Calculated properties

Formula  System  Method  Remark  Result
amorphous Ta2O5 with 4.7×10¹⁴ OH/cm²  reaction O-H* + Ru(EtCp)2 → O-Ru(EtCp)* + EtCpH (Ru(EtCp)2 = bis(ethylcyclopentadienyl)ruthenium) at a full inhibitor layer of bis(dimethylamino)dimethylsilane (bound by SiMe2(NMe2)2 + H* → SiC4H12N* + C2H7N; 3.1 per nm²), less one molecule per cell,, surface cell area 1.27 nm², p = 10 Pa  transition-state theory on r2SCAN+rVV10  not checked against measurements; no saddle was found; one patch of a glass that a learned potential made; the products lie above the transition state; the slab has a lower form; with estimated vibrations  log10 of the reactive sticking probability at 250 °C -18.9
bare W(110)  reaction Mo(MeCp)(CO)2(NO) → O* + C8H7MoNO2* (Mo(MeCp)(CO)2(NO) = dicarbonyl(methylcyclopentadienyl)(nitrosyl)molybdenum), 1.13 nm² cell, gas at 10 Pa  transition-state theory on rev-vdW-DF2//r2SCAN+rVV10  this method missed its lab check on sticking probabilities; an upper limit; no saddle was found  log10 of the reactive sticking probability at 250 °C 0.0
Mo(110) (clean surface)  reaction MoCl5 → MoCl4* + Cl* at a full inhibitor layer of tris(dimethylamino)(methyl)silane (bound by SiMe(NMe2)3 → SiC5H15N2* + C2H6N*; 1.3 per nm²), surface cell area 1.54 nm², p = 10 Pa  transition-state theory on r2SCAN+rVV10  not checked against measurements; an upper limit; the inhibitors move aside, over an unknown barrier; with estimated vibrations  log10 of the reactive sticking probability at 400 °C 0.0
the gas-phase protolysis Rh(acac)(cod) + HI → Rh(cod)I + Hacac  Hacac: acetylacetone (enol), acac: acetylacetonate, cod: 1,5-cyclooctadiene  transition-state theory with Eckart tunneling on ωB97M-V//ωB97X-D3(BJ)  this method missed its lab check on rates  log10 of the reaction efficiency k/k_coll at 100 °C in the high-pressure limit -5.6; log10 of the reaction efficiency k/k_coll at 200 °C in the high-pressure limit -5.4; log10 of the reaction efficiency k/k_coll at 300 °C in the high-pressure limit -5.3; log10 of the reaction efficiency k/k_coll at 400 °C in the high-pressure limit -5.2
amorphous Si2N2O slab bearing NH2 (1.7 nm⁻²), OH (3.4 nm⁻²) and NH (3.4 nm⁻²)  reaction O-H* + BCl3 → O-BCl2* + HCl, surface cell area 1.18 nm², p = 10 Pa  transition-state theory on HSE06-D3(BJ)//r2SCAN+rVV10  r2SCAN+rVV10 missed its lab check on sticking probabilities; a lower path may exist; a proton moves first, over the path's highest saddle; its edge-sharing tetrahedra may be unusually reactive; one patch of a glass that a learned potential made; the slab has a lower form  log10 of the reactive sticking probability at 250 °C 0.0
reaction of Co(CH2CHCH2)(CO)3 with N2H4 to form Co(NH2NH)(CO)3 and CH3CHCH2 in the gas phase  -  transition-state theory with Eckart tunneling on ωB97M-V//ωB97X-D3(BJ)  this method missed its lab check on rates  log10 of the reaction efficiency k/k_coll at 100 °C in the high-pressure limit -19.1; log10 of the reaction efficiency k/k_coll at 200 °C in the high-pressure limit -16.3; log10 of the reaction efficiency k/k_coll at 300 °C in the high-pressure limit -14.3; log10 of the reaction efficiency k/k_coll at 400 °C in the high-pressure limit -13.0
gas-phase reaction Al(CH3CH(CH3)O)(CH3)2 + SiF(OH)(OSiH3)2 → Al(OSiF(OSiH3)2)(CH3CH(CH3)O)(CH3) + CH4  second reactant: a molecular model of a silanol beside a fluoride; surface modeled: silica  transition-state theory with Eckart tunneling on ωB97M-V//ωB97X-D3(BJ)  not checked against measurements; overstated, as the saddle lies below the reactants  log10 of the reaction efficiency k/k_coll at 100 °C in the high-pressure limit -4.7; log10 of the reaction efficiency k/k_coll at 200 °C in the high-pressure limit -5.6; log10 of the reaction efficiency k/k_coll at 300 °C in the high-pressure limit -6.2; log10 of the reaction efficiency k/k_coll at 400 °C in the high-pressure limit -6.6
the gas-phase oxidative addition MoCp(CO)(NO) + HCl → MoHCpCl(CO)(NO)  -  transition-state theory with Eckart tunneling on ωB97M-V//ωB97X-D3(BJ) (ωB97X-V for some structures)  this method missed its lab check on rates; in ωB97M-V at 300 °C it's limited by collisions, so only an upper bound; overstated, as the saddle lies below the reactants; may be far slower at low pressure  log10 of the reaction efficiency k/k_coll at 100 °C in the high-pressure limit 0.0; log10 of the reaction efficiency k/k_coll at 200 °C in the high-pressure limit 0.0; log10 of the reaction efficiency k/k_coll at 300 °C in the high-pressure limit 0.0; log10 of the reaction efficiency k/k_coll at 400 °C in the high-pressure limit 0.0
the gas-phase reaction CH3C(O)OH + Si(OH)3(Si(OH)3) → SiH(OH)3 + Si(OH)3(OC(O)(CH3))  second reactant: a molecular model of an oxygen vacancy, which is an Si-Si bond; surface modeled: silica  transition-state theory with Eckart tunneling on ωB97M-V//ωB97X-D3(BJ)  not checked against measurements  log10 of the reaction efficiency k/k_coll at 100 °C in the high-pressure limit -22.3; log10 of the reaction efficiency k/k_coll at 200 °C in the high-pressure limit -19.1; log10 of the reaction efficiency k/k_coll at 300 °C in the high-pressure limit -17.0; log10 of the reaction efficiency k/k_coll at 400 °C in the high-pressure limit -15.6
abstraction reaction AlH(CH3)2 + NH2 → Al(CH3)2 + NH3 in the gas phase  -  transition-state theory with Eckart tunneling on ωB97M-V//ωB97X-D3(BJ)  in ωB97M-V at 300 °C it's limited by collisions, so only an upper bound; overstated, as the saddle lies below the reactants  log10 of the reaction efficiency k/k_coll at 100 °C in the high-pressure limit 0.0; log10 of the reaction efficiency k/k_coll at 200 °C in the high-pressure limit 0.0; log10 of the reaction efficiency k/k_coll at 300 °C in the high-pressure limit 0.0; log10 of the reaction efficiency k/k_coll at 400 °C in the high-pressure limit 0.0
H-passivated Si(100)-2×1 with each dimer atom bonded to one H  reaction Si-H* + Mo(NMe2)4 → Si-Mo(NMe2)3* + HNMe2 (Mo(NMe2)4 = tetrakis(dimethylamido)molybdenum), surface cell area 1.18 nm², p = 10 Pa  transition-state theory on optB88-vdW//r2SCAN+rVV10  r2SCAN+rVV10 missed its lab check on sticking probabilities; a higher saddle may lie on the way  log10 of the reactive sticking probability at 250 °C -4.4
bare TiN(100)  reaction Mo(C6H6)2 → C12H11Mo* + H* (by C-H scission, on the surface's metal atoms) at a full inhibitor layer of butanethiol (bound by BuSH → C4H9S* + ½ H2; 5.6 per nm²), less one molecule per cell,, 1.78 nm² cell, gas at 10 Pa  transition-state theory on rev-vdW-DF2//r2SCAN+rVV10  not checked against measurements; a structure isn't fully relaxed; no saddle was found; the inhibitors move aside, over an unknown barrier; the products lie above the transition state; the reference layer relaxed to a lower form; with estimated vibrations  log10 of the reactive sticking probability at 250 °C -35.2
the gas-phase protolysis Ru(C2H5)Cp(CO)2 + HCl → Ru(C2H5)Cl(CO)2 + CpH  -  transition-state theory with Eckart tunneling on ωB97M-V//ωB97X-D3(BJ) (ωB97X-V for some structures)  this method missed its lab check on rates; part of the path wasn't followed, so the barrier may be higher; a lower saddle may exist  log10 of the reaction efficiency k/k_coll at 100 °C in the high-pressure limit -22.8; log10 of the reaction efficiency k/k_coll at 200 °C in the high-pressure limit -18.8; log10 of the reaction efficiency k/k_coll at 300 °C in the high-pressure limit -16.2; log10 of the reaction efficiency k/k_coll at 400 °C in the high-pressure limit -14.3
hydroxylated monoclinic ZrO2 (-111) surface with a bridging OH density of 4.5 nm⁻²  reaction OH* + aniline → NHPh* + H2O, surface cell area 1.33 nm², p = 10 Pa  transition-state theory on optB88-vdW//r2SCAN+rVV10  r2SCAN+rVV10 missed its lab check on sticking probabilities  log10 of the reactive sticking probability at 250 °C -1.2
the gas-phase abstraction ZnCl2 + H → ZnCl + HCl  -  transition-state theory with Eckart tunneling on ωB97M-V//ωB97X-D3(BJ)  -  log10 of the reaction efficiency k/k_coll at 100 °C in the high-pressure limit -5.3; log10 of the reaction efficiency k/k_coll at 200 °C in the high-pressure limit -4.4; log10 of the reaction efficiency k/k_coll at 300 °C in the high-pressure limit -3.8; log10 of the reaction efficiency k/k_coll at 400 °C in the high-pressure limit -3.4
silylation channel of the gas-phase Zn(C2H5)2 + SiHCl3 reaction leading to Zn(SiCl3)(C2H5) + C2H6  -  transition-state theory with Eckart tunneling on ωB97M-V//ωB97X-D3(BJ)  not checked against measurements  log10 of the reaction efficiency k/k_coll at 100 °C in the high-pressure limit -24.8; log10 of the reaction efficiency k/k_coll at 200 °C in the high-pressure limit -20.9; log10 of the reaction efficiency k/k_coll at 300 °C in the high-pressure limit -18.3; log10 of the reaction efficiency k/k_coll at 400 °C in the high-pressure limit -16.4